Computed values

| formula | symmetry | case | theory | phonon-limited in-plane resistivity ρab at 300 K [μΩ-cm] | c-axis electron-phonon resistivity at 300 K [μΩ-cm] | total EPC strength λ | conduction-electron mean free path at 300 K [nm] |
|---|---|---|---|---|---|---|---|
| Y2HfN3 | P-3m1, no. 164 | - | r²SCAN | 14.41 | 18.18 | 0.380 | 10.83 |
| ordered Hf0.5Zr1.5GeN | P3m1, no. 156 | at the lattice parameters of HfZr3Sn2N2 | GGA-PBEsol | 20.47 | 59.88 | 0.642 | 4.889 |